| Formula | Space group | Case | Method | Remark | Result |
|---|---|---|---|---|---|
| bulk crystalline CuBr | F-43m | etch reaction CuBr(s) + Hacac(g) → Cu(acac)(g) + HBr(g) | r²SCAN+rVV10 | - | overall reaction energy per atom removed 2.92 eV |
| amorphous indium gallium oxide with an atomic In:Ga ratio of 3:1 | - | O atom (bonded to 2 In and 1 Ga; 3.65 Å from the defect) at an O vacancy holding one H (charge +1; as H on metal; the missing O was bonded to 3 In and 1 Ga; nearest metals Ga at 2.0 Å, In at 2.1 Å, In at 2.2 Å, In at 2.4 Å and In at 3.6 Å) | DFT (r2SCAN) | not checked against measurements; a learned potential made the glass; without the cell's charged background, about 0.2 eV higher per unit of positive charge; with the core hole its sign may differ | initial-state O 1s binding-energy shift (relative to its element's mean in the defect-free film) -0.14 eV; initial-state O 1s binding-energy shift (relative to the same atom without the defect) -0.03 eV |
| the transition state of the gas-phase oxidative addition Pt(CH2CHCH2)2 + SiH4 → PtH(CH2CHCH2)2(SiH3) | - | singlet path | ωB97X-D3(BJ) | - | Si-H distance (breaking bond) 1.54 Å; Si-H Mayer bond order (breaking bond) 0.78; Pt-Si distance (forming bond) 2.80 Å; Pt-Si Mayer bond order (forming bond) 0.25; Pt-H distance (forming bond) 1.89 Å; Pt-H Mayer bond order (forming bond) 0.18 |
| HfZrO$_{4}$ (HZO) | Pc | C–Y defect pair ($\mathrm{C_{O}}$–$\mathrm{Y_{Zr}}$), atomically ordered alloy, global-minimum geometry for each charge state q | hybrid DFT (HSE06) | the supercell may bias an open shell's anisotropy; not checked against measurements | slope of the formation energy with tensile biaxial strain in the (001) plane (charge +2, Fermi level at the valence band top) -216 meV/%; slope of the formation energy with tensile strain under uniaxial stress along [100] (charge +2, Fermi level at the valence band top) -69 meV/% |
| AlN (aluminum nitride) | - | Be–Li defect pair ($\mathrm{Be_{Al}}$–$\mathrm{Li_{Al}}$), charge -1, spin 1, about C1 symmetry, nucleus: N with 1 Be at 1.78 Å, 2 Al at 1.89 to 1.91 Å and 1 Li at 2.18 Å, with the most spin | hybrid DFT (HSE06) | - | isotropic ¹⁴N hyperfine coupling a 10.3 MHz; axial ¹⁴N hyperfine coupling b (A∥ = a + 2b) 17.9 MHz; quadrupole coupling eQVzz/h of ¹⁴N 5.69 MHz; field-gradient asymmetry η 0.05; net spin on the atom (in its Voronoi cell) 0.774 electrons; net s spin on the atom (in its PAW sphere) 0.017 electrons |
| BN | F-43m | Cr on B's site, charge -1, spin 2, about Cs symmetry, nucleus: B with 4 N at 1.50 to 1.59 Å, 2.59 Å from the atom with the most spin | r²SCAN on HSE06 geometries | the sign means little, as η is near 1 | quadrupole coupling eQVzz/h of ¹¹B -0.54 MHz |
| one Zr_N substitutional defect at 4.8 Å depth under the ε-TaN(10$\bar{1}$1) surface with N termination | - | relaxed Zr position: off-site | rev-vdW-DF2 | this method missed its lab check on pure metals; metastable, as a structure with a displaced host atom lies over 1 eV lower | substitution energy (Zr taken from solid Zr, N returned to gaseous NH3 minus 3/2 H2) 10.63 eV |
| ZnO (P63mc) with P on 6.25% of the Zn sites (2.6×10²¹ cm⁻³) | - | periodic array of neutral dopants, at the undoped r2SCAN lattice, site symmetry m | DFT (r2SCAN) | the same calculation in HSE06 missed its lab check | change from spin-orbit coupling in the optical effective mass (undoped host with as many electrons in rigid bands) 0.0 % |
| amorphous indium gallium oxide with an atomic In:Ga ratio of 1:2 | - | O atom (bonded to 2 In and 1 Ga at 1.89 to 2.13 Å), no defects, quench #7 | r²SCAN with semicore states | such values missed their lab check; a learned potential made the glass | quadrupole coupling C_Q of ¹⁷O 5.54 MHz |
| (100) ScF$_{3}$ at the fivefold site | - | ligand transfer F* + HCOOH → HCOO* + HF, which hands HCOO to a top Sc atom (originally bonded to 5 F), in-plane supercell area: 1.62 nm2 | r²SCAN+rVV10 | this method missed its lab check on barriers; a lower path may exist; the product has a lower form | overall barrier (largest rise from any state to a later one, desorption included) 1.72 eV |
| InGaZnO4 (R3m) with Te on 11.1% of the In sites (1.4×10²¹ cm⁻³) | - | crystal with Ga and Zn in separate layers, periodic array of neutral dopants, at the undoped r2SCAN lattice, site symmetry m, no spin-orbit coupling | LAK on r²SCAN geometries | the same calculation in HSE06 missed its lab check; another form is close in energy, and other methods may prefer it | theoretical change in the band gap (undoped host with as many electrons in jellium) 0.017 eV; rise of the absorption edge (undoped host with as many electrons in jellium) 1.343 eV; optical effective mass (undoped host with as many electrons in jellium) 0.465 m_e; unscreened plasma energy (undoped host with as many electrons in jellium) 2.01 eV |
| defect complex of an oxygen vacancy and an added hydrogen atom near the a-Al$_{2}$O$_{3}$/a-SiO$_{2}$ heterointerface | - | 1.7 Å into the a-SiO$_{2}$ from interface 1 | DFT (r2SCAN) | one site in one model; the passivant doesn't stay bonded at the defect; not checked against measurements | binding energy (positive if bound) relative to a free H atom (Fermi level at the VBM of amorphous Al2O3) 3.90 eV |
| Ti (titanium) | P6$_{3}$/mmc | Zn substituting for Ti at the I2 intrinsic stacking fault on (0001) | DFT (r2SCAN) | this method probably overstates the magnetism | magnetic moment of Zn (on the site nearest the fault plane) 0.00 μB |
| clean Si(001)-(2×1) surface | - | gain peak (mostly the Si-H stretch of SiH bonded to C and two Si) in the infrared difference spectrum (after less before, reacting groups only, field normal to the surface, 20 cm-1 line width) of the step SiH4(g) → SiH3* + H* (at the two atoms of one dimer (bare Si and bare C)), slab model with a cell area of 2.4 nm² | r²SCAN+rVV10 | not checked against measurements; the structure has an imaginary mode, so may not be a minimum; the product may have lower forms | infrared intensity gained (per cell, as that of one line of the same height) 10 km/mol |
| perovskite (BaZrO$_{3}$)_8 cell with Al occupying 1 and Ta occupying 1 of the Zr positions | - | lowest arrangement found, stress-free, space group Pm-3m, pseudocubic axes a ≤ b ≤ c | PBEsol on r²SCAN+rVV10 geometries | not checked against measurements | mean Born effective charge of Al along a 3.69 e; mean Born effective charge of Al along b 3.69 e; mean Born effective charge of Al along c 3.69 e; mean Born effective charge of Ta along a 7.46 e; mean Born effective charge of Ta along b 7.46 e; mean Born effective charge of Ta along c 7.46 e |
| isolated Mg atom dissolved interstitially in a-C:H (H atomic fraction 36%) | - | net charge +2, Fermi energy at midgap, cell average over ground-state sites | DD-PBE0 on r²SCAN geometries | not checked against measurements; the glass is a bond-switching model | solution energy (against a free Mg atom) 1.92 eV |
| amorphous gallium zinc oxide with an atomic Ga:Zn ratio of 1:5 | - | O atom (bonded to 4 Zn; 2.80 Å from the defect) at interstitial H (charge +1; as a hydroxyl; nearest metals Zn at 2.4 Å, Zn at 2.5 Å, Zn at 2.6 Å, Zn at 2.8 Å and Zn at 2.8 Å) | HSE06 on r²SCAN geometries | such values missed their lab check; a learned potential made the glass | quadrupole coupling C_Q of ¹⁷O 2.05 MHz |
| Ge (germanium) | - | As–In defect pair ($\mathrm{As_{Ge}}$–$\mathrm{In_{Ge}}$), ground-state configuration in each charge state | hybrid DFT (HSE06) | - | change in formation energy at a hydrostatic volume change of -1.5% (charge 0) 81 meV; change in formation energy at a hydrostatic volume change of +1.5% (charge 0) -78 meV; change in formation energy at -2% biaxial strain in the (001) plane in the most favourable orientation (charge 0) 136 meV; change in formation energy at +2% biaxial strain in the (001) plane in the most favourable orientation (charge 0) -140 meV; change in formation energy at -1% strain under uniaxial stress along [110] in the most favourable orientation (charge 0) 32 meV; change in formation energy at +1% strain under uniaxial stress along [110] in the most favourable orientation (charge 0) -36 meV |
| free-standing (0001)-cut membrane of corundum-structured Al$_{2}$O$_{3}$ (R$\bar{3}$c) comprising 7 cationic layers | - | indexed on a 4.8 × 4.8 × 13.0 Å cell, 2×2 cell, bare, doped with 2 N for O and 1 O vacancy per 78 Å² cell, dopants in the second cation layer | r²SCAN+rVV10 | this method missed its lab check; includes a move of the O vacancy to the surface | segregation energy from the film's middle (negative if favorable) -1.017 eV per N |
| SiH$_{3}$N(CH$_{3}$)$_{2}$_ad → N(CH$_{3}$)$_{2}$_ad + SiH$_{3}$_ad on I-precovered NbSi$_{2}$(10$\bar{1}$2) (Si-term., 5.2 I_ad/nm²) | - | periodic surface cell of 1.53 square nanometres | rev-vdW-DF2 | the layer rearranges into a higher form than its reference, and a lower one may exist; further bonds break past the saddle | N-Si distance in the transition state (breaking bond) 2.47 Å; magnitude of the transition state's imaginary frequency (rigid slab) 65 cm-1; net Bader charge on the adsorbate in the transition state -1.00 e; zero-point correction to the forward barrier -0.10 eV |
| polar Pca2₁ phase of HfO$_{2}$ with 6.25 cat.% Y and 6.25 cat.% Ta | - | in-plane cell vectors of the polar phase's (001) plane scaled by +2% biaxial strain, own orientation of lowest energy, one special quasi-random Hf$_{28}$Y$_{2}$Ta$_{2}$O$_{64}$ cell | DFT (PBEsol) | not checked against measurements | energy relative to the polar Pca21 film -11.3 meV per formula unit |
| single Zn adatom on α-quartz SiO2(0001) with 9.7 geminal silanols per nm² | - | - | transition-state theory on rev-vdW-DF2 | the same calculation in r2SCAN+rVV10 missed its lab check on barriers; the adatom is only metastable, as it can react with the surface; the prefactor is assumed, and may be tenfold off; only a scale, as the barrier is under 3 kT | rate per path of hopping in the easiest direction (25 °C) 1.7e+12 s⁻¹; rate per path of hopping in the easiest direction (100 °C) 2.7e+12 s⁻¹; rate per path of hopping in the easiest direction (250 °C) 5.1e+12 s⁻¹; rate per path of hopping in the easiest direction (400 °C) 7.8e+12 s⁻¹ |
| gaseous GeCpCl3 | - | name: trichloro(cyclopentadienyl)germane | binary-encounter-Bethe (BEB) theory on G0W0 levels//ωB97X-D3(BJ) | not checked against measurements | total electron-impact ionization cross section at 70 eV 24.8 Å²; total electron-impact ionization cross section at 100 eV 23.8 Å²; total electron-impact ionization cross section at 200 eV 18.4 Å²; total electron-impact ionization cross section at 500 eV 10.6 Å²; total electron-impact ionization cross section at 1000 eV 6.34 Å² |
| AlN (wurtzite), Fe content 8.33% of cation sites | - | stress-free, single Al$_{44}$Fe$_{4}$N$_{48}$ special quasirandom structure, lowest-barrier path found without constraints for polarization reversal in 48 formula units | DFT (r2SCAN) | not checked against measurements | switching barrier 87.7 meV per formula unit |